First-principles data

W2Co21B6 in Fm-3m / r²SCAN / total magnetic moment per atom 0.85 Bohr magnetons per atom
CaBa14Na17N6 in #2 / r²SCAN / total magnetic moment per atom 0.03 Bohr magnetons per atom
PdY2La in #123 / r²SCAN / total magnetic moment per atom 0.00 Bohr magnetons per atom
CrFeSb in F-43m / r²SCAN / total magnetic moment per atom 0.36 Bohr magnetons per atom
Ru4CuBa10O20 in #87 / r²SCAN / total magnetic moment per atom 0.31 Bohr magnetons per atom
InScMnS3 in #63 / r²SCAN / total magnetic moment per atom 0.00 Bohr magnetons per atom
Mn4O7F in #9 / r²SCAN+U / total magnetic moment per atom 0.58 Bohr magnetons per atom
C8H8Cu2Mo4N4O13 in #2 / r²SCAN+rVV10 / total magnetic moment per atom 0.00 Bohr magnetons per atom
LaFe4B in P6/mmm / r²SCAN / total magnetic moment per atom 1.44 Bohr magnetons per atom
Ca2Na2F7 in #115 / r²SCAN / total magnetic moment per atom 0.09 Bohr magnetons per atom
Co6CrV in #187 / r²SCAN / total magnetic moment per atom 0.43 Bohr magnetons per atom
Ir12Mn3V in #123 / r²SCAN / total magnetic moment per atom 0.18 Bohr magnetons per atom
RuCr2 in #227 / r²SCAN / total magnetic moment per atom 0.00 Bohr magnetons per atom
Zn4RuY in #216 / r²SCAN / total magnetic moment per atom 0.05 Bohr magnetons per atom
CrAl2InS6 in #15 / r²SCAN / total magnetic moment per atom 0.30 Bohr magnetons per atom
NaRhUS3 in Cmcm / r²SCAN / total magnetic moment per atom 0.00 Bohr magnetons per atom